DFT results

According to r2SCAN on HSE06 geometries, Au on Si's site in diamond cubic Si [Fd-3m] (charge 0, spin 1/2, about C1 symmetry, nucleus: Si with 4 Si at 2.35 to 2.36 Å, 5.96 Å from the atom with the most spin) (remark: not the lowest state that a search found; the ground state is unsure) has a local spin population from Voronoi analysis of 0.030 electrons.
According to HSE06, a vacant O site in HfO2 [Pca21, #29] (charge -1, spin 1/2, on the O site with 4 Hf at a mean 2.18 Å, about C1 symmetry, nucleus: Hf with 6 O at 2.04 to 2.23 Å, 3.38 Å from the atom with the most spin) (remark: the electron may be partly the host's own) has a local spin population from Voronoi analysis of 0.129 electrons, a net s-electron spin within the atom's projector augmented-wave sphere of 0.002 electrons, a N_p↑ − N_p↓ in the atom's PAW sphere of 0.003 electrons and a N_d↑ − N_d↓ in the atom's PAW sphere of 0.072 electrons.